Computed values

wurtzite GaN (P63mc), Fe on Ga's site next to interstitial Li, charge 0, spin 2, about Cs symmetry, nucleus: Ga with 4 N at 1.92 to 2.00 Å and 1 Li at 2.36 Å, 3.39 Å from the atom with the most spin, mean of 2 alike; PBEsol on HSE06 geometries; quadrupole coupling eQVzz/h of ⁶⁹Ga 17.1 MHz; net spin on the atom (in its Voronoi cell) 0.006 electrons